When the (112̄0) facet of Al4 As2 Ga1 P3 (No. 160) (film thickness 3.9 Å) is calculated with PET-OMAD-S (machine-learned potential), the specific surface energy is 0.74 J/m^2. We ran DFT-PBEsol on the (010) facet of Fe3 Ni1 Si2 (No. 38) (film thickness 5.8 Å) and found that its specific surface energy is 1.85 J/m^2. When the (11-20) surface of NiPt (R-3m) (9.4 Å film) is calculated with DFT (LDA) (remark: doubtful: it includes the strain energy of another functional's geometry), the specific surface energy is 2.88 J/m^2. We ran PET-OMAD-S (machine-learned potential) on the (112̄0) facet of H2 K1 Rb1 (No. 166) (film thickness 8.3 Å) and found that its specific surface energy is 0.27 J/m^2. We ran MACE-MPA-0 (machine-learned potential) on the (010) surface of Hf3TiO8 (Immm) (10.1 Å film) and found that its specific surface energy is 0.85 J/m^2. When the (001) facet of rock-salt tin selenide (film thickness 12.0 Å) is calculated with DFT-PBE (remark: doubtful: it includes the strain energy of another functional's geometry), the specific surface energy is 0.22 J/m^2. We ran DFT (r2SCAN) on the (110) facet of S1 Se1 Zr1 (No. 74) (film thickness 5.3 Å) and found that its specific surface energy is 0.49 J/m^2. We ran DFT-PBE on the (112̄0) facet of Ag1 Al1 (No. 166) (film thickness 5.9 Å) and found that its specific surface energy is 0.79 J/m^2.